First-principles data

- gas-phase oxidative addition Ir(acac)(CO) + N2H4 → Ir(acac)(NH2)2(CO), acac: acetylacetonate: transition-state theory with Eckart tunneling on ωB97M-V//ωB97X-D3(BJ) (remark: this method missed its lab check on rates; spin-contaminated; may be far slower at low pressure) log10 of the high-pressure-limit rate constant (cm³ molecule⁻¹ s⁻¹) at 100 °C -16.3, log10 of the high-pressure-limit rate constant (cm³ molecule⁻¹ s⁻¹) at 200 °C -15.9, log10 of the high-pressure-limit rate constant (cm³ molecule⁻¹ s⁻¹) at 300 °C -15.6, log10 of the high-pressure-limit rate constant (cm³ molecule⁻¹ s⁻¹) at 400 °C -15.4
- gas-phase reaction Ga(C2H5)3 + HI → Ga(C2H5)2I + C2H6: transition-state theory with Eckart tunneling on r2SCAN-D4//ωB97X-D3(BJ) (remark: the same calculation in ωB97M-V missed its lab check on rates) log10 of the high-pressure-limit rate constant (cm³ molecule⁻¹ s⁻¹) at 100 °C -12.4, log10 of the high-pressure-limit rate constant (cm³ molecule⁻¹ s⁻¹) at 200 °C -12.7, log10 of the high-pressure-limit rate constant (cm³ molecule⁻¹ s⁻¹) at 300 °C -12.8, log10 of the high-pressure-limit rate constant (cm³ molecule⁻¹ s⁻¹) at 400 °C -12.8
- the gas-phase abstraction NbCl5 + H → NbCl4 + HCl: transition-state theory with Eckart tunneling on ωB97M-V//ωB97X-D3(BJ) (remark: not checked against measurements) log10 of the high-pressure-limit rate constant (cm³ molecule⁻¹ s⁻¹) at 100 °C -12.4, log10 of the high-pressure-limit rate constant (cm³ molecule⁻¹ s⁻¹) at 200 °C -11.9, log10 of the high-pressure-limit rate constant (cm³ molecule⁻¹ s⁻¹) at 300 °C -11.5, log10 of the high-pressure-limit rate constant (cm³ molecule⁻¹ s⁻¹) at 400 °C -11.2
- homogeneous gas reaction MoO2F2 + SiH2Cl2 → MoO(SiH2ClO)ClF2 (addition route): transition-state theory with Eckart tunneling on ωB97M-V//ωB97X-D3(BJ) (remark: not checked against measurements; may be far slower at low pressure) log10 of the high-pressure-limit rate constant (cm³ molecule⁻¹ s⁻¹) at 100 °C -23.4, log10 of the high-pressure-limit rate constant (cm³ molecule⁻¹ s⁻¹) at 200 °C -21.6, log10 of the high-pressure-limit rate constant (cm³ molecule⁻¹ s⁻¹) at 300 °C -20.5, log10 of the high-pressure-limit rate constant (cm³ molecule⁻¹ s⁻¹) at 400 °C -19.6
- gas-phase abstraction from TiI4 by atomic hydrogen to form TiI3 and HI: transition-state theory with Eckart tunneling on CCSD(T)//ωB97X-D3(BJ) (remark: not checked against measurements; its basis overbinds saddles with such heavy atoms, so the barrier is probably too low) log10 of the high-pressure-limit rate constant (cm³ molecule⁻¹ s⁻¹) at 100 °C -10.5, log10 of the high-pressure-limit rate constant (cm³ molecule⁻¹ s⁻¹) at 200 °C -10.3, log10 of the high-pressure-limit rate constant (cm³ molecule⁻¹ s⁻¹) at 300 °C -10.2, log10 of the high-pressure-limit rate constant (cm³ molecule⁻¹ s⁻¹) at 400 °C -10.1
- the gas-phase reaction Ru(dmbd)(CO)2 + cyclo[NHSiH2NHSiH2] → RuH(cyclo[NSiH2NHSiH2])(dmbd)(CO)2, second reactant: a molecular model of a silazane ring of two Si; surface modeled: silicon nitride; dmbd: 2,3-dimethylbutadiene: transition-state theory with Eckart tunneling on r2SCAN-D4//ωB97X-D3(BJ) (remark: not checked against measurements; the pair has a much lower bound form, so the molecule may stay on the site instead; a structure keeps a stray imaginary mode; part of the path wasn't followed, so the barrier may be higher) log10 of the high-pressure-limit rate constant (cm³ molecule⁻¹ s⁻¹) at 100 °C -23.5, log10 of the high-pressure-limit rate constant (cm³ molecule⁻¹ s⁻¹) at 200 °C -21.8, log10 of the high-pressure-limit rate constant (cm³ molecule⁻¹ s⁻¹) at 300 °C -20.7, log10 of the high-pressure-limit rate constant (cm³ molecule⁻¹ s⁻¹) at 400 °C -19.9
- gas-phase reaction Ru(C2H5)Cp(CO)2 + Si(NH2)4 → Ru(NHSi(NH2)3)Cp(CO)2 + C2H6, second reactant: a molecular model of an amino group; surface modeled: silicon nitride: transition-state theory with Eckart tunneling on PBE0-D3(BJ)//ωB97X-D3(BJ) (remark: not checked against measurements; another of the model's groups binds in the highest saddle, which may lie too low) log10 of the high-pressure-limit rate constant (cm³ molecule⁻¹ s⁻¹) at 100 °C -36.3, log10 of the high-pressure-limit rate constant (cm³ molecule⁻¹ s⁻¹) at 200 °C -32.2, log10 of the high-pressure-limit rate constant (cm³ molecule⁻¹ s⁻¹) at 300 °C -29.4, log10 of the high-pressure-limit rate constant (cm³ molecule⁻¹ s⁻¹) at 400 °C -27.5
- gas-phase reaction SiHCl3 + (CH3)2NNH2 → SiHCl2NHN(CH3)2 + HCl: transition-state theory with Eckart tunneling on CCSD(T)//ωB97X-D3(BJ) (remark: the same calculation in ωB97M-V missed its lab check on rates) log10 of the high-pressure-limit rate constant (cm³ molecule⁻¹ s⁻¹) at 100 °C -22.8, log10 of the high-pressure-limit rate constant (cm³ molecule⁻¹ s⁻¹) at 200 °C -21.2, log10 of the high-pressure-limit rate constant (cm³ molecule⁻¹ s⁻¹) at 300 °C -20.2, log10 of the high-pressure-limit rate constant (cm³ molecule⁻¹ s⁻¹) at 400 °C -19.4
- gas-phase abstraction from MoF5 by atomic hydrogen to form MoF4 and HF: transition-state theory with Eckart tunneling on CCSD(T)//ωB97X-D3(BJ) (remark: not checked against measurements; its basis overbinds saddles with such heavy atoms, so the barrier is probably too low) log10 of the high-pressure-limit rate constant (cm³ molecule⁻¹ s⁻¹) at 100 °C -17.1, log10 of the high-pressure-limit rate constant (cm³ molecule⁻¹ s⁻¹) at 200 °C -15.8, log10 of the high-pressure-limit rate constant (cm³ molecule⁻¹ s⁻¹) at 300 °C -14.9, log10 of the high-pressure-limit rate constant (cm³ molecule⁻¹ s⁻¹) at 400 °C -14.3
- the gas-phase silylation RuCl2(CO)3 + Si2H6 → Ru(SiH3)Cl(CO)3 + SiH3Cl: transition-state theory with Eckart tunneling on r2SCAN-D4//ωB97X-D3(BJ) (remark: not checked against measurements; overstated, as the saddle lies below the reactants) log10 of the high-pressure-limit rate constant (cm³ molecule⁻¹ s⁻¹) at 100 °C -15.6, log10 of the high-pressure-limit rate constant (cm³ molecule⁻¹ s⁻¹) at 200 °C -15.6, log10 of the high-pressure-limit rate constant (cm³ molecule⁻¹ s⁻¹) at 300 °C -15.6, log10 of the high-pressure-limit rate constant (cm³ molecule⁻¹ s⁻¹) at 400 °C -15.5
- the gas-phase reaction HfCl4 + SiF(OH)(OSiH3)2 → Hf(OSiF(OSiH3)2)Cl3 + HCl, second reactant: a molecular model of a silanol beside a fluoride; surface modeled: silica: transition-state theory with Eckart tunneling on ωB97M-V//ωB97X-D3(BJ) (remark: not checked against measurements; another of the model's groups binds in the highest saddle, which may lie too low; overstated, as the saddle lies below the reactants) log10 of the high-pressure-limit rate constant (cm³ molecule⁻¹ s⁻¹) at 100 °C -15.2, log10 of the high-pressure-limit rate constant (cm³ molecule⁻¹ s⁻¹) at 200 °C -15.5, log10 of the high-pressure-limit rate constant (cm³ molecule⁻¹ s⁻¹) at 300 °C -15.7, log10 of the high-pressure-limit rate constant (cm³ molecule⁻¹ s⁻¹) at 400 °C -15.7
- the gas-phase silylation Al(C2H5)3 + SiH4 → Al(C2H5)2(SiH3) + C2H6: transition-state theory with Eckart tunneling on r2SCAN-D4//ωB97X-D3(BJ) (remark: not checked against measurements) log10 of the high-pressure-limit rate constant (cm³ molecule⁻¹ s⁻¹) at 100 °C -25.4, log10 of the high-pressure-limit rate constant (cm³ molecule⁻¹ s⁻¹) at 200 °C -22.8, log10 of the high-pressure-limit rate constant (cm³ molecule⁻¹ s⁻¹) at 300 °C -21.1, log10 of the high-pressure-limit rate constant (cm³ molecule⁻¹ s⁻¹) at 400 °C -19.8